DFT results

Task: estimate the r2SCAN+rVV10 result for the band of the bend of OH bonded to Hf and Si (mixed with the Si-O stretch of OH bonded to Si; one mode per cell) at the reacting site before the step O-H* + O-Hf(OMe)3* → (O)2Hf(OMe)2* + MeOH (earlier: Hf(OMe)4 monomer binds at O-H and loses OMe as MeOH) on amorphous SiO2 surface model (OH coverage = 4.1 nm⁻²) (in-plane cell area of 1.5 nm²) (remark: such values missed their lab check in r2SCAN+rVV10; one small patch, and a learned potential made the glass).
Answer: wave number (harmonic) 951 1/cm